With one-shot HSE06 on r²SCAN+rVV10 orbitals and geometries, we obtain for a vacuum-separated Hf$_{0.5}$Zr$_{0.5}$O$_{2}$ (001) slab containing 6 cation layers and constructed from the monoclinic structure (space group P21/c) (ordered in alternate Hf and Zr planes, both in-plane lattice constants strained by -1.5%, zero adsorbate coverage) (remark: not checked against measurements; the k-mesh can miss a band edge) an electron affinity (from the bulk band edge, face with the higher vacuum level) of 3.09 eV and an electron affinity (from the bulk band edge, face with the lower vacuum level) of 2.97 eV.

With HSE06 on r²SCAN+rVV10 geometries, we obtain for a slab model of the tetragonal HfO$_{2}$ (110) surface (P42/nmc, free-standing, 6 cation layers) (hkl in the 3.6 × 3.6 × 5.2 Å cell setting, O → 2 F substitution at a coverage of 1 per 26 Å² on each surface) (remark: not checked against measurements; it may have no barrier to the lower form; only metastable; the k-mesh can miss a band edge) an electron affinity (from the bulk band edge, face with the higher vacuum level) of 3.26 eV and an electron affinity (from the bulk band edge, face with the lower vacuum level) of 3.12 eV.

With r²SCAN+rVV10, we obtain for a c-ZrO$_{2}$ (111) slab in vacuum (Fm-3m, 4 cation layers) (clean surface, symmetry-constrained) (remark: not checked against measurements; keeps its phase only while its symmetry is held; the k-mesh can miss a band edge) an electron affinity (from the bulk band edge, mean of both faces) of 3.28 eV.